DFT results

PdTeO$_3$ [P2$_1$/m] by evGW0@r2SCAN → calculated band-gap energy 1.97 eV
Mo$_2$WO$_8$ [P-3m1], under biaxial strain of -3% in the (0001) plane by PBEsol+DMFT → max. long-lived d moment (PM state) 0.082 Bohr magnetons, maximum instantaneous local moment of a d shell 1.592 Bohr magnetons, mass enhancement m*/m 1.074
Ga$_3$AlSc$_4$ [Cm], under an applied pressure of 10 GPa by HSE06 → V/N 17.9 Å^3/atom
Al$_2$Se$_5$ [I4/m], +2% axial strain in the [100] direction by PBEsol → calculated min. direct gap 1.788 eV